Crystal, Space group, Case, Theory, Volume [Å³ per atom]
ZnCd3S4, Amm2, Ima2 order, PET-MAD-S 1.6 (machine-learned potential), 23.8